Calculated properties

transition-state theory on optB88-vdW//r2SCAN+rVV10 predicts that the reaction O-H* + AlMe2(OiPr) → O-AlMe(OiPr)* + CH4 (AlMe2(OiPr) = isopropoxodimethylaluminium) on a-HfO2 (6.7 OH/nm²) (at a gas pressure of 10 Pa, in a 1.19 nm² simulation cell) (remark: r2SCAN+rVV10 missed its lab check on sticking probabilities; includes a rearrangement of the surface; one patch of a glass that a learned potential made; with estimated vibrations) has a log10 of the first-order rate constant for reaction of the adsorbed species, in s⁻¹, at 250 °C of 4.6.

HSE predicts that a manganese interstitial defect in gallium arsenide (chemical potentials referenced to the elemental phases) (remark: a lower state may be missing; a hybrid suits this metal reservoir poorly; not checked against measurements) has a formation energy ΔE_f with the Fermi level at the center of the bandgap of 1.05 eV, an energetically most favorable charge state, Fermi level halfway between VBM and CBM of 2 e, an E_f(q = +2, E_F = E_VBM) of -0.30 eV and an E_f(q = +1, E_F = E_VBM) of 0.85 eV.